* ordered Mg0.6Hg0.4Se in I-4m2: a calculation of effective masses (r²SCAN on HSE06's structure, without spin-orbit coupling) vertical energy spacing from the valence band edge to the next band below 0.00 eV
* Ni2ZrGe in P2_1/c: r2SCAN atomic volume 14.3 A^3/atom
* alpha-Al2O3, temperature: 300: HSE06 κL along c at 300 K (HSE06, phonon BTE) 38.08 W m⁻¹ K⁻¹ [observed: thermal conductivity = 40 W/(m K) (sapphire, single crystal, along c, 298 K)]
* Ni2Co(PO4)2 in P2_1/c: HSE06, on the structure from r²SCAN+U electronic dielectric constant 3.14
* CoIn3 in P4_2/mnm: r2SCAN mass density 8.17 g/cm^3, cohesive energy 2.99 eV atom⁻¹, total DOS at the Fermi energy 0.23 per eV per atom
* Sc8Ni2Rh in C2/m: r2SCAN clean-limit coherence length (r2SCAN) 728 nm, intrinsic London penetration depth calculated with r²SCAN 125 nm, λ⟨ω²⟩ 126 meV², Allen-Dynes logarithmic average frequency ωln calculated with the r2SCAN functional 14.3 meV
* CuMnVO4 in Cmcm, start: r²SCAN: spin-polarised G0W0 from r²SCAN energy of the lowest unoccupied d state above the CBM (G0W0 from r2SCAN) 0.00 eV
* Mn3Ni in P-4m2: r2SCAN (remark: the magnetic order is undecided) largest site-resolved magnetic moment 3.63 μB, volume magnetization μ0M 0.00 T, magnitude of the spin polarisation of the Fermi-level density of states 0.00 %, energy advantage of parallel spin alignment over the best alternative arrangement -220 meV per magnetic atom
* alpha-Zn2V2O7 in C2/c: HSE06 calculated bandgap energy 4.04 eV
* Sr2V3O9 in Cc: r²SCAN+U formation energy from the elements -2.85 eV atom⁻¹
* Hf(SO4)2 in Pnma, temperature: 300: HSE06 BTE-calculated κ_latt in the direction of easiest heat flow at 300 K (DFT-HSE06) 1.57 W m⁻¹ K⁻¹, HSE06-BTE average κ_lat at 300 K with no isotope scattering 1.31 W m⁻¹ K⁻¹, 4ph share of the total scattering rate of heat-carrying phonons at 300 K (HSE06 phonon BTE) 29.7 %, thermal-conductivity-weighted median phonon mean free path at 300 K from HSE06 BTE calculations 9.1 nm, HSE06 lattice thermal conductivity in the a direction at 300 K from the phonon BTE 1.13 W m⁻¹ K⁻¹, κ_lat along the b axis at 300 K from the phonon Boltzmann equation in HSE06 1.57 W m⁻¹ K⁻¹
* YMoC2 in Pnma: PBEsol formation energy from the elements -0.33 eV atom⁻¹
* Cu2CdSnTe2Se2 in C2, temperature: 300, mass of: Cd, mass: 200.6: Boltzmann equation in r²SCAN+rVV10, with Cd's mass set to 200.6 r2SCAN Boltzmann-transport lattice thermal conductivity κ_lat at 300 K, averaged over x, y and z, with the mass of one element artificially changed 3.24 W m⁻¹ K⁻¹, r2SCAN Boltzmann-transport lattice thermal conductivity κl along the best-conducting direction at 300 K after mass substitution on one element 3.47 W m⁻¹ K⁻¹, lowest directional κL at 300 K (r2SCAN, phonon BTE, mass of one element altered) 2.84 W m⁻¹ K⁻¹, r2SCAN-BTE phonon thermal conductivity anisotropy factor (highest/lowest direction) at 300 K after changing the atomic mass of one element 1.22, direction-averaged κL at 300 K without isotope scattering (r2SCAN phonon BTE, modified atomic mass for one element) 3.27 W m⁻¹ K⁻¹, average phonon linewidth-to-frequency ratio at 300 K from the r2SCAN Boltzmann transport equation with the mass of one element modified 2.75 %
* Y2Al in Pnma: r2SCAN lowest principal value of ρe-ph at 300 K from r2SCAN with any correction for spin-orbit interaction 82.39 μΩ-cm
* ordered Mg0.25Cd0.25Zn0.5Te in I-4, temperature: 900, bands: hse06, carriers: electrons, doping: 19: AMSET without the carriers' screening of phonons (r²SCAN's bands fitted to HSE06's, with spin-orbit coupling) POP share of the total electron scattering rate at 900 K (pure crystal) 93 %, electron POP scattering rate at 900 K (undoped crystal) 96.7 per ps, electron conductivity σn at 900 K (10¹⁹ electrons/cm³, AMSET) 125 S/cm, Seebeck coefficient calculated with AMSET at 900 K and an electron concentration of 10¹⁹ cm⁻³ -201 μV/K
* ZrPtSn in F-43m, (111) surface: r2SCAN surface energy per unit area 1.71 J m-2
* Mg6Ir in Cmcm, (111) surface: r2SCAN surface energy per unit area 0.93 J m-2
* MnIrO4 in I4_1md, temperature: 300: Boltzmann equation in the hybrid HSE06 average phonon broadening relative to mode frequency at 300 K from the BTE with the HSE06 hybrid functional 0.49 %
* BaB4S7 in Pmn21: G0W0 from r²SCAN calculated Eg,dir − Eg (G0W0, no excitonic effects) 0.00 eV
* Ti6N in P-31m: r2SCAN ωp,mid/ωp,max (principal values) 0.79, flat-surface solar absorptance 43 %, visible light transmittance of a film 10 nm thick 18 %, plasmonic figure of merit −ε′/ε″ at 633 nm 0.00, R(633 nm) 55 %, reflectance contrast between polarisations at 633 nm 6 points
* α-La2S3: G0W0 with spin-orbit coupling calculated bandgap energy 2.07 eV [observed: La2S3 (phase not stated): band gap = 2.8 eV]
* SrZnPF in P4/nmm: HSE06 smallest vertical energy difference, up to 5 eV, between the electron band and the next band near the conduction band edge in HSE06 0.57 eV
* ordered HgSe0.5S0.5 in P-4m2, (112) surface: r2SCAN surface energy per unit area 0.21 J m-2
* BaCa2MgSi2O8 in P-3: r2SCAN aa component of the lattice thermal conductivity tensor at 300 K (BTE with r2SCAN force constants) 3.16 W m⁻¹ K⁻¹, κph(300 K) parallel to b from the Peierls–Boltzmann equation at the r²SCAN level 3.16 W m⁻¹ K⁻¹, phonon thermal conductivity along the c axis at 300 K from r2SCAN Boltzmann transport calculations 3.88 W m⁻¹ K⁻¹, phonon mean-free-path at a normalised accumulated thermal conductivity of 0.5 at 300 K (Peierls–Boltzmann equation, r²SCAN) 11.7 nm, direction-averaged phonon thermal conductivity of the isotopically pure crystal at 300 K from the Boltzmann transport equation with r2SCAN 3.43 W m⁻¹ K⁻¹, relative weight of four-phonon processes in the scattering of heat-conducting phonons at 300 K (r2SCAN Boltzmann transport) 12.8 %
* RbBiO2 in C2/c: DD-r²SCANH with spin-orbit coupling calculated bandgap energy 4.04 eV
* La2SnO in P4/nmm: r2SCAN shear modulus 31 GPa, E 81 GPa
* perovskite-type PrRh3B: r2SCAN mass density 9.99 g/cm^3, E_compound − E_competing phases -49 meV/atom, total DOS at the Fermi energy 0.54 per eV per atom
* Y2RhSi in Amm2: anisotropic Eliashberg theory in r²SCAN Tc (anisotropic Eliashberg, r2SCAN) 1.2 K
* AgCdAlTe3 in Cm: r²SCAN+rVV10 atomic volume 31.8 A^3/atom
* AgAlTe2 in I-42d, temperature: 300, grain: 50, mass of: Al, mass: 92.3: Boltzmann equation in r²SCAN, with Al's mass set to 92.3 off-diagonal share of the phonon thermal conductivity at 300 K from r2SCAN Boltzmann transport with one atomic species assigned a different mass 4.39 %, four-phonon contribution to the total scattering rate of heat-carrying phonons at 300 K with one element's mass modified (BTE, r2SCAN) 23.1 %, Λ50 at 300 K (phonon BTE, r2SCAN, mass of one element changed) 96.4 nm, r2SCAN phonon thermal conductivity in the a direction at 300 K from Boltzmann transport theory with one element's mass artificially altered 1.85 W m⁻¹ K⁻¹, κL along b at 300 K (r2SCAN, phonon BTE, modified mass for one element) 1.85 W m⁻¹ K⁻¹, phonon thermal conductivity in the c direction at 300 K from the BTE with r2SCAN force constants and one element assigned a different mass 1.87 W m⁻¹ K⁻¹
* Li2ThN2 in P-3m1: HSE06 calculated smallest valence-to-conduction band separation at the same k-point 3.46 eV
* Sb4AsTe7 in P-3m1: r²SCAN+rVV10 calculated bandgap energy 0.00 eV